With r²SCAN+rVV10, we obtain for an inhibitor layer of (dimethylamino)dimethyl(octyl)silane (bound by SiMe2(nOct)(NMe2) → SiC12H28N* + ½ H2) on bare (0001) face of ruthenium (1.57 nm² slab cell, inhibitor loading 0.6 molecules/nm²) a fraction of surface area covered by the molecules' vdW spheres of 0.50, a diameter of the largest pinhole in the layer of 6.8 Å and a mean top-atom height of the adsorbed molecules above the surface of 5.4 Å.